HfPd₆Sn (P4/mmm, #123) was studied in mBEEF, where its density of states within about 0.2 eV of the Fermi level equals 0.176 states/eV per atom.
CoNiSi₂ (P2₁, #4) (+3.6% (010) biaxial strain) was studied in PBEsol (remark: doubtful: the average over energy may be far from the value at the Fermi level itself, and can even change the other way), where its density of states within about 0.2 eV of the Fermi level equals 0.417 states/eV per atom.
Within LAK, In₂GaTe₂S (P4mm, #99) is found to have a density of states within about 0.2 eV of the Fermi level of 0.326 states/eV per atom.
BaTaO₃ (Pm-3m, #221) (lattice fixed to that of BaPuO₃) was studied in PBEsol, where its density of states within about 0.2 eV of the Fermi level equals 0.308 states/eV per atom.
Fe₆BSi₂ (P-62m, #189) (+3% (0001) biaxial strain) was studied in PBEsol, where its density of states within about 0.2 eV of the Fermi level equals 0.697 states/eV per atom, its spin polarisation near the Fermi level equals -36.54 %, its largest spin moment on one atom equals 2.114 μB, its energy relative to the unstrained cell equals 18.58 meV/atom and its mean in-plane stress, positive in tension equals 9.052 GPa.
Within HSE06, Cs₂GaInI₆ (P4/mmm, #123) is found to have a density of states within about 0.2 eV of the Fermi level of 0.179 states/eV per atom.
Ti2Ni4InGa (P4/mmm) was studied in HSE06 (remark: doubtful: it relaxed to a cell whose proportions differ from the given one's by over 8%), where its density of states within about 0.2 eV of the Fermi level equals 0.575 states/eV per atom.
Within HISS, HfAu₄Cd (C2/m, #12) is found to have a density of states within about 0.2 eV of the Fermi level of 0.260 states/eV per atom.
Na₂Te₅ (C2/m, #12) was studied in LDA, where its density of states within about 0.2 eV of the Fermi level equals 0.083 states/eV per atom.
Within WC, titanium phosphide (Fm-3m, #225) is found to have a density of states within about 0.2 eV of the Fermi level of 0.635 states/eV per atom and a mean Fermi velocity of 5.255 10⁵ m/s.
Within r2SCAN, Ti₂MoPt (P4/mmm, #123) is found to have a density of states within about 0.2 eV of the Fermi level of 0.674 states/eV per atom, a shear modulus (Hill average) of 52.21 GPa, a Young's modulus (Hill average) of 143.9 GPa, an elastic constant C13 of 127.8 GPa, an elastic constant C33 of 333.9 GPa and a Poisson's ratio (Hill average) of 0.378.
Ti₄GaC₂S (P-6m2, #187) was studied in HSE06, where its density of states within about 0.2 eV of the Fermi level equals 0.196 states/eV per atom.
Within PBEsol, Co₂Sn (P6₃/mmc, #194) (lattice fixed to that of Co₂Ge) is found to have a density of states within about 0.2 eV of the Fermi level of 1.090 states/eV per atom and a largest spin moment on one atom of 0.000 μB.
Nb₈Cu (I4/mmm, #139) was studied in vdW-DF2, where its density of states within about 0.2 eV of the Fermi level equals 1.156 states/eV per atom.
Within r2SCAN, Nb₆AlSb (Pm-3, #200) is found to have a density of states within about 0.2 eV of the Fermi level of 1.291 states/eV per atom.
TaNbVN3 (P3m1) (+1% biaxial strain in the (0001) plane) was studied in HSE06, where its density of states within about 0.2 eV of the Fermi level equals 0.030 states/eV per atom.